DFT results

| crystal | space group | case | functional | remark | transition level above valence band (+4/+2) [eV] | transition level below conduction band (+4/+2) [eV] | transition level above valence band (+2/0) [eV] | transition level below conduction band (+2/0) [eV] |
|---|---|---|---|---|---|---|---|---|
| GeMg6O8 | Fm-3m, #225 | Ge_{i} | DFT-HSE06 | further charges may be stable | 3.29 | 2.89 | 5.24 | 0.94 |